Computed values

InAl3N4 [P3m1], external pressure of 5 GPa | GLLB-SC | hole conductivity effective mass (directional harmonic mean): 0.855 m0